crystal; system; method; F-Si bond distance at the defect site [Å]
sinoite (Si2N2O); F at the O position neighboring a N vacancy, defect charge -1, C1 point symmetry; PBEsol at r2SCAN's lattice; 1.691